First-principles data

r2SCAN predicts that NbV<sub>5</sub>Mo<sub>4</sub> [P4/mmm, tetragonal] has an energy width ΔE of the hyperbolic window of 0.00 eV and an average interband ε₂ between 800 and 2500 nm of 39.
r2SCAN gives La2Rh4ZnSn3 [P-4m2] an energy width ΔE of the hyperbolic window of 0.00 eV and an average interband ε₂ between 800 and 2500 nm of 35.